Compound & Method & Plasma energy of the free electrons [eV] \\
\hline
AlTi$_3$C$_2$ MAX phase & r2SCAN+rVV10, from the optical spectrum & 3.33 \\